Computed values

[LDA] alpha-GeTe (space group R3m), (11-20) surface, 12.5 Å film: ionization energy = 4.78 eV
[PET-OMat-S (machine-learned potential)] Sn2SiGe3 (space group Cm), (010) surface, 4.3 Å film, hydrogen-capped: surface energy relative to the bulk and H2 molecules = 0.243 J/m²
[PBE] MgAg₂Cd (space group Fm-3m, no. 225): density of states within about 0.4 eV of the Fermi level = 0.276 states/eV per atom
[PET-OMAD-S (machine-learned potential)] CsRbW₄O₁₂ (space group F-43m, no. 216): highest zone-centre vibration of the computed cell = 814.8 cm⁻¹
[HSE06@PBE] ferroelectric LiTaO₃ (space group R3c, no. 161), (11-20) surface plane, 5.1-Å-thick slab: calculated smallest direct gap = 5.675 eV; vs experiment: bulk LiTaO3 (R3c): smallest direct gap 4.9 eV (298 K)
[LDA] Ga₄Te₂SeS, freestanding sheet (remark: doubtful: it includes the strain energy of another functional's geometry): formation energy = -0.39 eV per atom
[HSE06] NbP (space group I4₁md, no. 109), (110) surface plane, 3.5-Å-thick slab: work function = 4.27 eV
[LDA] AuCu3-type YIn₃, (111) surface plane, 5.4-Å-thick slab: calculated band gap = 0.00 eV; vs experiment: bulk YIn3 (L1_2, Pm-3m): band gap 0 eV (a metal, no gap)
[r2SCAN] CdZnSeTe (space group P3m1): highest zone-centre vibration of the computed cell = 190.8 cm⁻¹
[rVV10] CoCrS₂Br₂ (space group Pmm2, no. 25): lattice constant a = 3.500 Å, lattice constant b = 4.644 Å, lattice constant c = 7.861 Å, density = 4.352 g/cm³, mean distance to the nearest neighbour = 2.381 Å, mean spacing of the layers = 7.862 Å
[r2SCAN+SOC] InSb (space group Cmcm, no. 63): density of states within about 0.4 eV of the Fermi level = 0.368 states/eV per atom
[r2SCAN] PdInSn (space group P3m1, no. 156), V_Sn (q = 0) defect, 27-atom cell, chemical potentials of the pure elements (remark: doubtful: it includes the strain energy of another functional's geometry): formation energy = 0.51 eV
[PBEsol] ZrS₂, V_S (q = 0) defect in a sheet, 36 atoms per supercell: calculated widest gap near the Fermi level = 1.163 eV, calculated gap between filled and empty levels = 0.000 eV
[PBE] Ni₂SiGe (space group Pmc2₁, no. 26): volume = 13.0 Å³ per atom
[LDA] Cd₂PI (space group R3m, no. 160), (11-20) surface plane, 4.3-Å-thick slab (remark: doubtful: it includes the strain energy of another functional's geometry): surface energy = 0.37 J/m²
[vdW-DF2] Ni₃Cl₅Br (space group Cm, no. 8): formation energy = -0.93 eV per atom
[PBEsol] Hf2TiSiO8 (space group I-4m2) (remark: doubtful: it includes the strain energy of another functional's geometry): energy of mixing from HfSiO4 and HfTiO4 in the I41/amd structure = 8.456 meV/atom
[PBE] Ta₂NbGe₆ (space group C222, no. 21): density of states within about 0.4 eV of the Fermi level = 0.334 states/eV per atom
[HSE06@PBE] MgHg2Zn3S6 (space group Cm): calculated widest gap near the Fermi level = 2.038 eV, calculated gap between filled and empty levels = 2.038 eV
[LDA] Co₂Pd (space group P-3m1, no. 164), (11-20) surface plane, 6.4-Å-thick slab: calculated band gap = 0.00 eV
[PBEsol] Hf₃TiN₂ (space group Amm2, no. 38), (010) surface plane, 3.7-Å-thick slab: density of states within about 0.2 eV of the Fermi level = 0.931 states/eV per atom
[PBEsol] GaAlO₃ (space group R-3c, no. 167): elastic constant C44 = 91.14 GPa
[HSE06] LuNiP (space group F-43m), (110) surface, 4.1 Å film (remark: doubtful: the step to a band edge, which was taken from another method's bands, may not hold here): electron affinity = 2.64 eV
[PBEsol] Al₂AsSb (space group R3m, no. 160), (11-20) surface plane, 4.2-Å-thick slab: surface energy = 0.55 J/m²